DFT results

PBE+U predicts that hexagonal Fe₁₂Eu₂As₄P₃ in P-6, no. 174 has a total magnetic moment per atom of 0.13 μB per atom.